DFT results

Q: What does LAK with a full core hole on r²SCAN geometries give for an O atom (neighbours Ga at 2.02 Å (which has 5 O), In at 2.19 Å (5 O), In at 2.30 Å (6 O), In at 2.37 Å (6 O)) in amorphous oxide of In and Ga in the atomic ratio 3:1 (defect-free, quenched sample 6, 1 eV broadening, energy scale calibrated to ZnO's measured peak) (remark: not checked against measurements; a learned potential made the glass)?
A: The peak absorption cross section at the oxygen K edge (1st peak out of 4) is 1.13 Mb, the O K-edge absorption cross section at the 2nd of 4 peaks is 0.67 Mb, the O K-edge absorption cross section at the 3rd of 4 peaks is 0.50 Mb and the O K-edge absorption cross section at the 4th of 4 peaks is 0.46 Mb.